First-principles data

Compound & System & Method & Remark & Segregation energy from a substitutional site in bulk Ru (negative if bound) [eV] \\
\hline
Si at the hcp Ru (213̄1) twin grain boundary & one Ru atom replaced by solute per 0.93 nm² of GB, 1.3 Å from the boundary plane & DFT-r2SCAN & this method missed its lab check & -1.13 \\